DFT results

We ran r2SCAN molecular dynamics on the recoil ejection of Hf from the surface of amorphous HfO2 (bare surface) (kick along the outward normal to the Hf atom, which has 5 Hf-O bonds to the surface and lies 1.85 Å below the highest atom, 1.19 nm² cell at 0 K, one trajectory after a recoil of 19.41 eV, the departing fragment being the kicked atoms with any ligands that hung on them, less any that have broken away) (remark: may be off, as the trajectory didn't conserve energy well; a learned potential made the glass) and found that its inward force on the departing fragment at 13.03 fs is 5.86 eV/Å, its inward force on the departing fragment at 23.82 fs is 7.47 eV/Å, its inward force on the departing fragment at 38.51 fs is 7.75 eV/Å, its inward force on the departing fragment at 54.97 fs is 4.66 eV/Å, its inward force on the departing fragment at 72.49 fs is 5.19 eV/Å and its inward force on the departing fragment at 98.27 fs is 3.60 eV/Å.